Computed values

compound & case & functional & remark & F-C separation at the saddle point (bond broken in the reaction) [angstrom] & minimum possible magnitude of the TS imaginary frequency [1/cm] \\
\hline
bare θ-TaN(0001), ending in Ta & etch step CF4(g) → CF3 (on 3 Ta) + F (on 3 Ta) (CF4 breaking its C-F bond), 0.89 nm² cell & r²SCAN+rVV10 & a structure isn't fully relaxed; the surface is metastable, as it has a lower form & 1.74 & 393 \\